Computed values

| compound | space group | system | theory | remark | result |
|---|---|---|---|---|---|
| the reaction SiH3N(CH3)2* → N(CH3)2* + SiH3* on Ru/Si-terminated CsCl-type RuSi(110) precovered with 3.1 PF3 per nm² | - | 0.97 nm² cell | RPBE//rev-vdW-DF2 | the surface itself rearranges; no saddle was found on the path | barrier along the proposed path, relative to the adsorbed reactant 1.37 eV; maximum energy along the proposed reaction path, relative to the gas-phase reactant 1.21 eV; ΔE_max of the proposed path (covered − clean surface, gas-phase reference) 0.98 eV |
| amorphous InGaZnO_x (In/Ga/Zn molar ratio 2/1/2) | - | O atom (neighbours Zn at 1.92 Å (which has 4 O), Zn at 1.95 Å (4 O), Zn at 1.96 Å (4 O), In at 2.13 Å (5 O)), sample 5, generated by quenching, no defect introduced, smeared by 1 eV, energy axis anchored to the peak position measured for ZnO | r²SCAN with half a core hole | not checked against measurements; a learned potential made the glass | σ_peak (O K-edge absorption, 1st of 4 peaks) 1.00 Mb; O K-edge XAS intensity at the top of peak 2 of 4 (as a cross section) 0.90 Mb; oxygen K-edge X-ray absorption cross section at peak 3 of 4 0.87 Mb; O K-edge XAS peak cross-section (peak 4 of 4) 0.68 Mb |
| gaseous CH2=CMeCOOMe | - | name: methyl methacrylate | binary-encounter-Bethe (BEB) theory on G0W0 levels//ωB97X-D3(BJ) | not checked against measurements | total electron-impact ionization cross section at 12 eV 0.364 Å²; total electron-impact ionization cross section at 15 eV 1.49 Å²; total electron-impact ionization cross section at 20 eV 4.66 Å²; total electron-impact ionization cross section at 30 eV 9.74 Å²; total electron-impact ionization cross section at 50 eV 14.3 Å²; total electron-impact ionization cross section at 70 eV 15.5 Å² |
| formation of [Ba(C10H12N2O8)(H2O)2]²⁻ and 7 H2O from aqueous [Ba(H2O)9]²⁺ and C10H12N2O8⁴⁻ | - | ligand, in any protonation state: ethylenediaminetetraacetate | LC-ωPBE-D3(BJ)/SMD//B3LYP-D4 with no outer waters | the same calculation in ωB97M-V/SMD missed its lab check; the method's mean absolute error on like measurements is 10.4 log units | log10 of the complex formation constant at 25 °C 27.7 |
| a-HfO2 terminated by OH at an areal density of 6.7 nm⁻² | - | band of the O-H stretch of OH bonded to Hf (one mode per cell) at the reacting site before the step O-H* + HfCl4 → O-HfCl3* + HCl, supercell cross-section 1.2 nm² | PBEsol | one small patch, and a learned potential made the glass | mean bond length ⟨r⟩ of the stretching bonds 0.969 angstrom |
| 4H polytype SiC(11-20), adsorbed I coverage 1.9 nm⁻² on the initially clean surface | - | reaction 1/2 I2(g) → I(surface), 1.07 nm^2 surface supercell | rev-vdW-DF2//r²SCAN+rVV10 | r2SCAN+rVV10 missed its lab check on metals | average reaction energy from zero to this coverage -1.50 eV |
| the reaction Si2H6* → 2 SiH3* on Si-terminated NbSi2(10-12) precovered with 9.1 Cl per nm² | - | 1.53 nm² cell | harmonic transition-state theory on optB88-vdW//rev-vdW-DF2 | the same calculation in rev-vdW-DF2 missed its lab check on clean surfaces' barriers; the surface itself rearranges; the layer rearranges into a lower form than its reference; an adsorbed state may be short-lived; it may split as it lands; the layer has a lower arrangement that the search missed; counts from the reactant's rearranged layer; the top may be too high, as its layer is in a higher form than the reactant's; the search may have missed a lower arrangement of the layer; may include a further rebuilding of the surface; getting through the layer probably has a higher barrier; only an estimate, as no saddle converged | log10 of the forward rate coefficient in s⁻¹ at 200 °C -7.5; log10 of the forward rate coefficient in s⁻¹ at 300 °C -4.5; log10 of the forward rate coefficient in s⁻¹ at 400 °C -2.4 |
| β-Ga2O3 | C2/m | Be on Ga's site next to interstitial Li, in its lowest form at each charge | DD-r²SCAN | the supercell may bias an open shell's anisotropy; not checked against measurements | lowest eigenvalue of the elastic dipole tensor in charge state +1, with the Fermi level at the VBM (positive for lattice expansion) -8.0 eV; middle principal elastic dipole moment at charge +1, Fermi level at VBM (sign convention: positive expands the crystal) 3.0 eV; maximum eigenvalue of the elastic dipole tensor Pij for q = +1 and EF = E_VBM (positive = expansive) 9.2 eV |
| isolated Co adatom on Cu(100) with 25% Cr in the top layer | - | - | transition-state theory on r²SCAN+rVV10 with PBEsol's prefactor | not checked against measurements; the added element's arrangement is assumed | single-path hopping rate in the most favourable direction at 25 °C 9.6 s⁻¹; single-path hopping rate in the most favourable direction at 100 °C 2100 s⁻¹; single-path hopping rate in the most favourable direction at 250 °C 930000 s⁻¹; single-path hopping rate in the most favourable direction at 400 °C 2.8e+07 s⁻¹ |
| monoclinic zirconium dioxide | - | Ir_Zr, charge +3, spin 2, about C1 symmetry, nucleus: Zr with 7 O at 2.04 to 2.26 Å, 3.23 Å from the atom with the most spin | HSE06 | hardly checked against measurements for such a metal; the isotropic part is numerically unsure by about 3 MHz; the isotropic part lacks core polarization | A(⁹¹Zr) principal value (smallest in magnitude) -3.63 MHz; intermediate-magnitude principal value of the ⁹¹Zr hyperfine tensor -3.96 MHz; ⁹¹Zr principal hyperfine coupling constant of largest magnitude -6.34 MHz |
| O3* → O2* + O* on Rh(111) precovered with 9.9 CO/nm² | - | cell cross-section 1.01 nm^2 | RPBE//rev-vdW-DF2 | - | reverse reaction barrier with respect to separately adsorbed products 1.77 eV; saddle-point energy with respect to the gaseous reactant -0.68 eV |
| zinc-blende cadmium telluride | - | Va_Te–Va_Te pair, lowest-energy structure taken separately for each charge | DD-r²SCAN | not checked against measurements | trap level Et − Ev (2+/0) 1.13 eV; pressure coefficient of ε(+2/0) − EV -186 meV/GPa; ∂(E_CBM − ε(+2/0))/∂P 270 meV/GPa |
| α-quartz SiO2(0001), first with 9.7 F per nm², then with 4.2 HF per nm² adsorbed on top | - | removal of one surface atom as SiF4(g), 1.44 nm^2 surface supercell | r²SCAN+rVV10 | not checked against measurements; a rebuilt layer, which a real surface needn't reach; an upper bound | energy required for removal at the least strongly held site found, any ligands being taken from the surface 0.67 eV |
| OH/H2O-terminated GaN(0001) (3:1, one ligand on every top Ga) after HCl adsorption at 3.8 nm⁻² | - | 1.05 nm^2 surface supercell | r²SCAN+rVV10 | a rebuilt layer, which a real surface needn't reach; the polar slab has an unscreened field; the starting surface has a lower form | mean Bader charge before the modification, lifted surface Ga bonded to 1 Cl of the added atoms 1.74 e; Bader charge after modification (mean), lifted surface Ga bonded to 1 added Cl 1.94 e; avg. Ga–N backbond length, pre-modification (only bonds left intact, raised surface Ga with 1 added Cl attached) 1.945 angstrom; mean interatomic distance r(Ga–N) in the modified structure for intact back bonds of outward-displaced surface Ga coordinated by 1 added Cl 2.028 angstrom |
| amorphous InGaZnO_x (In/Ga/Zn molar ratio 1/2/1) | - | O atom (bonded to 1 In, 1 Ga and 1 Zn; 3.20 Å from the defect) at an O vacancy holding one H (charge +1; as H on metal; the missing O was bonded to 1 In and 2 Ga; nearest metals Ga at 1.9 Å, In at 2.1 Å, Ga at 2.4 Å, Zn at 2.8 Å and In at 3.6 Å) | r2SCAN | such values missed their lab check; a learned potential made the glass | ¹⁷O quadrupole coupling constant (C_Q) 6.54 MHz; asymmetry parameter η of the electric field gradient tensor 0.45 |
| C on O's site near the interface of amorphous SiO2 on β-Ga2O3(-201) | - | distance into β-Ga2O3 from interface 1: 3.2 Å | TASK | one site in one model; includes a wider rearrangement of the stack; an unsure charge correction; its depth differs with its charge; the same calculation in HSE06 missed its lab check | Fermi-level position of the +6/+4 charge-state crossover above the β-Ga2O3 VBM 1.34 eV |